With r²SCAN, we obtain for W at the Σ9 symmetric tilt GB in fcc Rh with boundary plane (221) and tilt axis [1-10] (substitutional at Rh site, 4.62 solute atoms/nm²) a smallest distance between an tungsten atom and any rhodium atom of 2.64 Å, a shortest tungsten-tungsten distance of 2.69 Å, a net Bader charge of the W solute atom of 1.01 e and an increase in normal expansion over the pure, solute-free grain boundary of 0.05 Å.